Computed values

| crystal | case | method | remark | result |
|---|---|---|---|---|
| Cl/Si(100)-p(2×2) (bare surface, buckled dimers) | coverage of 0.85 × 10¹⁴ cm⁻² | r²SCAN+rVV10 | this method missed its lab check | adsorption energy (negative if bound) -4.05 eV; adsorption energy (against half a free Cl2 molecule) -2.74 eV |
| amorphous InGaZnO4 surface with an OH density of 6.9 nm⁻² | bis(ethylcyclopentadienyl)ruthenium adsorbed on a full inhibitor layer of (dimethylamino)trimethylsilane (bound by SiMe3(NMe2) + H* → SiC3H9* + C2H7N; 3.4 per nm²), slab cell with a surface area of 1.16 nm² | optB88-vdW//r²SCAN+rVV10 | not checked against measurements; crowded by its periodic images; one patch of a glass that a learned potential made; the slab has a lower form | molecular adsorption energy (negative if bound) -0.97 eV |
| tetragonal (P42/nmc) HfO2 doped with 12.5 at.% Ce (cation basis) | epitaxial constraint: polar phase (001), biaxial strain +2%, orientation of lowest energy for this phase, 1 SQS, Hf28Ce4O64 | DFT-LDA | the same calculation in r2SCAN+rVV10 missed its lab check; the tetragonal cell is distorted, and is tetragonal only on average | mean static permittivity (at fixed strain) 18.8; static permittivity normal to the film (at fixed strain, with its fourfold axis in the film's plane) 20.2; lowest principal static permittivity (at fixed strain) 15.3; middle principal static permittivity (at fixed strain) 20.0; highest principal static permittivity (at fixed strain) 21.0 |
| F-covered amorphous Al2O3 (7.2 F atoms/nm²) | ligand transfer F* + Si(CH3)4 → CH3* + SiF(CH3)3, which hands CH3 to a top Al atom (originally bonded to 2 O and 2 F), A = 1.11 nm² per surface cell | HSE06-D3(BJ)//r²SCAN+rVV10 | not checked against measurements; one patch of a glass that a learned potential made; the product has a lower form; the surface is metastable, as it has a lower form | reaction energy (from the separated reactants to the separated products) 0.54 eV; desorption energy of the gaseous product 0.72 eV |